{"compound": "amorphous In-Zn oxide (In:Zn = 1:3)", "system": "In atom (bonded to 6 O; 2.56 Å from the defect) at an O vacancy holding two H (charge +2; as one H on metal and a hydroxyl; the missing O was bonded to 1 In and 3 Zn; nearest metals Zn at 2.0 Å, Zn at 2.3 Å, Zn at 2.4 Å, In at 2.4 Å and Zn at 3.2 Å)", "method": "LAK on r²SCAN geometries", "remark": "such values missed their lab check, which had only other elements; a learned potential made the glass", "indium-115 quadrupolar coupling C_Q [MHz]": -229}